DFT results

CH3CCH* → CH3CC* + H* on Ru(10-15) / r²SCAN+rVV10//rev-vdW-DF2 (remark: the same calculation in rev-vdW-DF2 missed its lab check) / forward activation barrier from the adsorbed reactant: 0.13 eV / transition-state energy relative to the gas-phase reactant: -3.42 eV
clean α-MoO3(010), ligand transfer O* + CF4 → O-CF3* + F*, which hands F to a top Mo atom (originally bonded to 6 O), 1.29 nm² surface cell / transition-state theory on ωB97M-V//r²SCAN+rVV10 (remark: not checked against measurements; the slab may be too thin) / log10 of the reaction rate per free site (s⁻¹) from the gas at 1 Torr and 150 °C: -37.8 / log10 of the reaction rate per free site (s⁻¹) from the gas at 1 Torr and 250 °C: -30.1 / log10 of the reaction rate per free site (s⁻¹) from the gas at 1 Torr and 350 °C: -24.9 / common logarithm of the elementary-step rate constant in s⁻¹ at 150 °C, referenced to the adsorbed state: -29.6 / common logarithm of the elementary-step rate constant in s⁻¹ at 250 °C, referenced to the adsorbed state: -21.7 / common logarithm of the elementary-step rate constant in s⁻¹ at 350 °C, referenced to the adsorbed state: -16.3
CHNC* → CH* + CN* reaction on silicon-terminated IrSi(011) (axes b < a < c) / optB88-vdW//rev-vdW-DF2 (remark: not checked against measurements) / energy change of the surface reaction, each species adsorbed on its own: 0.43 eV
4H-SiC (P63mc) with Al on 2.78% of the Si sites (1.3×10²¹ cm⁻³), periodic array of neutral dopants, site beside 4 C (hexagonal), at the undoped r2SCAN lattice, site symmetry 3m, no spin-orbit coupling / LAK on r²SCAN geometries (remark: not checked against measurements; another form is close in energy, and other methods may prefer it) / doped-to-undoped band velocity ratio at the Fermi surface, corrected for supercell band folding: 0.91 / retained spectral weight (unfolded band, Fermi surface): 78 % / proportion of the band's wavefunction weight on Al sites at E = E_F: 3.6 % / projected weight of the undoped band on the atom to be replaced, at the Fermi surface: 0.7 %
amorphous oxide with a metal composition of In:Ga:Zn = 3:2:1, O atom (bonded to 2 In, 1 Ga and 1 Zn; to 1 In, 1 Ga and 1 Zn without the defect; 3.71 Å from the defect) at an O vacancy (charge 0; the missing O was bonded to 2 In and 1 Zn; nearest metals In at 1.6 Å, In at 2.3 Å, Ga at 2.8 Å, Zn at 2.9 Å and Ga at 3.4 Å) / DFT-r2SCAN (remark: not checked against measurements; a learned potential made the glass; with the core hole its sign may differ) / initial-state O 1s binding energy relative to the average for oxygen in the defect-free film: -0.15 eV / O 1s binding energy shift in the initial-state approximation, relative to the same atom without the defect: 0.25 eV
a bilayer of WSSe (Se-W-S from the bottom) on MoSe2 sliding from AbA BaB to AbA CbC stacking, sites lettered from the bottom, anions in capitals, strained to a common lattice / r²SCAN+rVV10 (remark: not checked against measurements) / interlayer binding energy for AbA BaB stacking: 21.90 meV Å⁻² / energy barrier along the sliding pathway from the AbA BaB-stacked structure: 26.20 meV per unit cell / sliding energy barrier per unit area from AbA BaB stacking: 2.834 meV Å⁻² / energy barrier for sliding out of the AbA CbC configuration: 3.02 meV per unit cell / maximum interlayer shear stress for sliding out of AbA BaB stacking: 587 MPa
gas-phase dissociation BCl3(OMe2)⁺ → BCl2(OMe2)⁺ + Cl / ωB97M-V//ωB97X-D3(BJ) (remark: not checked against measurements) / ΔE of dissociation at 0 K: 0.29 eV
Si0.5Ge0.5(100)-(2×1), with one H on each dimer atom, after adsorbing 4.9 HCl per nm², 1.23 nm² cell / RPBE//r²SCAN+rVV10 (remark: a rebuilt layer, which a real surface needn't reach; one random arrangement of the alloy; r2SCAN+rVV10 missed its lab check on level shifts) / surface-modification-induced change in vacuum level relative to the electrostatic potential at the slab center: 0.55 eV
polar orthorhombic (Pca21) Hf0.5Zr0.5O2 with Er on 6.25% of the cation sites and compensating vacancies on 1.56% of the O sites, stress-free, one quasi-random Hf15Zr15Er2O63 cell, single domain, axis 1 the long one and 3 along the polarization as counted from fluorite / DFT-PBEsol (remark: not checked against measurements) / piezoelectric modulus e33: -1.31 C/m² / piezoelectric modulus e31: -1.22 C/m² / piezoelectric modulus e32: -1.47 C/m² / piezoelectric modulus e15: -0.18 C/m² / piezoelectric modulus e24: 0.70 C/m²
the gas-phase reaction ZnH(SiH3) → Zn + SiH4 / CCSD(T)//PBE0-D3(BJ) (remark: not checked against measurements) / ΔH‡ (298 K), one step: 274.3 kJ/mol
CH2CCCHCHCHCO* dissociation into CH2CCCHCHCH* and CO* on Rh(211) / harmonic transition-state theory on optB88-vdW//rev-vdW-DF2 (remark: the same calculation in rev-vdW-DF2 missed its lab check on barriers) / log10 of the rate constant of the forward reaction in s⁻¹ at 200 °C: 8.1 / log10 of the rate constant of the forward reaction in s⁻¹ at 300 °C: 9.1 / log10 of the rate constant of the forward reaction in s⁻¹ at 400 °C: 9.7 / log10 of the backward rate constant in site⁻¹ s⁻¹ at 300 °C and unit coverages: 1.3
(0001) face of 4H-SiC with one hydrogen atom bonded to every surface silicon atom, etch step (*C)3SiH + HCl(g) → (*C)2SiHCl + *CH (HCl breaking the Si-C back bond), 0.98 nm² surface cell / rev-vdW-DF2//r²SCAN+rVV10 (remark: r2SCAN+rVV10 missed its lab check on barriers; on the hexagonally stacked one of this polytype's two terraces) / energy barrier from the adsorbed reactants to the transition state: 2.57 eV / relative TS energy (separated reactants = 0): 2.45 eV / reverse barrier: 1.31 eV / effective barrier (largest energy rise from an earlier to a later state along the pathway): 2.57 eV
orthorhombic Lu3BC3 in Cmcm, relaxed using the r2SCAN functional, a the shortest axis and c the longest / PBEsol + Boltzmann transport with a constant mean free path (remark: not checked against measurements) / three-axis-averaged transverse orbital Δρ/ρ(0) at Bℓ = 100 T nm (ℓ the mean free path): 0.92 % / three-axis-averaged transverse orbital Δρ/ρ(0) at Bℓ = 1000 T nm (ℓ the mean free path): 33 % / ordinary (orbital) longitudinal magnetoresistance averaged over three axes at a field–mean-free-path product of 100 T nm: 0.18 % / ordinary (orbital) longitudinal magnetoresistance averaged over three axes at a field–mean-free-path product of 1000 T nm: 3.0 %
hexagonal Ta5N6 in P63/mcm / r²SCAN+rVV10//rev-vdW-DF2 (remark: not checked against measurements) / harmonic ΔG of formation from Ta(s) + N2(g) at 200 °C and 1 bar N2: -1.118 eV per atom / harmonic ΔG of formation from Ta(s) + N2(g) at 300 °C and 1 bar N2: -1.065 eV per atom / harmonic ΔG of formation from Ta(s) + N2(g) at 400 °C and 1 bar N2: -1.013 eV per atom
methylated a-SiO2 representing SiOCH, with surface densities of 2.8 nm⁻² for Si-CH3 and 1.4 nm⁻² for OH, reaction Ru(tmm)(CO)3 → Ru(tmm)(CO)2* + CO (Ru(tmm)(CO)3 = tricarbonyl(trimethylenemethane)ruthenium) at a full inhibitor layer of octylphosphonic acid (bound by OctPO3H2 + OH* → PC8H18O3* + H2O; 0.7 per nm²), 1.45 nm² supercell, gas pressure 10 Pa / transition-state theory on rev-vdW-DF2//r²SCAN+rVV10 (remark: not checked against measurements; a spectator ligand has slipped on or left its metal; from a constrained structure, not a true saddle; one patch of a glass that a learned potential made; the constraint may raise the top; the slab may have a lower form; the true top may be higher; with estimated vibrations) / log k (base 10, k in s⁻¹) for the surface reaction from the adsorbed state at 250 °C: -11.2
hexagonal titanium in P63/mmc, Co diffusing interstitially / DFT-r2SCAN / local magnetic moment on Co in the transition state: 0.0 Bohr magnetons / relaxation volume ΔV_rel at the transition state: 13.2 Å3 / nearest cobalt-titanium distance at the transition state: 2.23 Å